According to GGA-PBEsol, Li4AlTaO6 (010) (Amm2, No. 38) (15.5 Å thick) has a surface energy per unit area of 0.52 J m-2.
At the DFT-LDA level, Sb incorporated on the Se sublattice (Sb_Se) in CdHgSSe (P3m1, No. 156) (1-in-9 replacement) (remark: doubtful: the moment doesn't fit the electron count, so bands are partly filled on this k-mesh) shows a cell spin magnetic moment of 0.502 μB and a max. atomic spin moment ms of 0.204 μB.
At the GGA-PBE level, Sb substituting for Si in 3C-SiC (F-43m) (1 in 16) (remark: doubtful) shows an energy of substitution of 4.12 eV.
According to RPBE, the (11-20) surface of PbAs2O6 (P-31m) (10.0 Å film) has a valence band maximum below the vacuum level of 7.19 eV.
At the PET-OMat-S+D3(BJ) (machine-learned potential) level, In4AsSbP2 (Amm2, No. 38) shows a VRH shear modulus G of 25.22 GPa, a VRH-averaged elastic modulus E of 65.36 GPa, a highest Γ-point phonon frequency of the simulation cell of 293.6 1/cm, a mixing energy relative to In4AsSb3 and In4AsP3 in the Amm2 structure of 26.76 meV atom⁻¹, a Poisson's ratio (Voigt–Reuss–Hill average) of 0.296 and an empirically predicted hardness HV of 3.808 GPa.
At the PET-OMat-S (machine-learned potential) level, a 2D sheet of WReSe4 (Cm, No. 8) (1-layer slab) (remark: doubtful: it includes the strain energy of another functional's geometry) shows a formation enthalpy of -0.34 eV/atom.
According to r²SCAN, HgSiN2 (11-20) (P3m1, No. 156) (7.8 Å thick) (remark: doubtful: it includes the strain energy of another functional's geometry) has a surface energy per unit area of -0.50 J m-2.
According to DFT-LDA, I incorporated on the Te sublattice (I_Te) (3-fold site) in tellurantimony (Sb2Te3) (1-in-21 replacement) (remark: doubtful) has an energy of substitution of -0.41 eV.
At the BLYP level, B3N2As (Imm2, No. 44) shows a calculated VBM–CBM gap of 0.35 eV.
At the GGA-PBEsol level, HfNbNO3 (100) (P21, No. 4) (9.9 Å thick) shows a surface energy per unit area of 1.36 J m-2.
According to r²SCAN, NaCl-type SnSe (001) (6.0 Å thick) has a surface energy per unit area of 0.08 J m-2.
At the GGA-PBEsol level, a neutral S interstitial (S_i) in Sn2Pt2S7Se (P3m1, No. 156) (36-atom supercell, referenced to the pure elements) (remark: doubtful: it includes the strain energy of another functional's geometry) shows a formation energy of 1.04 eV.